Simulation summary

According to transition-state theory on rev-vdW-DF2//r2SCAN+rVV10, the reaction LaCp3 → C15H14La* + H* (by C-H scission; LaCp3 = tris(cyclopentadienyl)lanthanum) on clean W(110) surface (1.13 nm² cell, gas at 10 Pa) (remark: this method missed its lab check on sticking probabilities; crowded by its periodic images; the adsorbed molecule has a nearly broken bond) has an Arrhenius Ea of the reaction from the adsorbed state at 250 °C of 0.06 eV and a lg(k/s⁻¹) for the reaction starting from the adsorbed state, 250 °C of 12.4.

According to ωB97M-V/SMD//B3LYP-D4, the first transition state in the aqueous cleavage of the Si-O bond of Si(OSiH3)2F-OSiH3 (a cluster model of SiO2) by H3PO4 (3 further explicit waters, etchant at 1 mol/L, associative path; at this point: Si-O forms) has a Wiberg bond index of the Si–O bond to the leaving group of 0.76, an intrinsic atomic orbital (IAO) charge on the Si center of 1.94 e, an IAO charge on the leaving O of -1.00 e and a forming-bond Si–O Wiberg index of 0.21.

At the PBE0-D3(BJ)//ωB97X-D3(BJ) level, the gas-phase dissociation ZrMeCl3 → ZrMeCl2 + Cl (remark: not checked against measurements) shows a BDE(0 K) of 5.08 eV.

According to HSE06//r2SCAN+rVV10, initially unmodified, bare monoclinic HfO2(-111) in which 3.1 O per square nanometre have each given way to 2 Br (1.31 nm² cell) has a vacuum-referenced valence-band maximum (VBM) of the slab of -7.43 eV and a CBM of the slab vs. vacuum of -3.33 eV.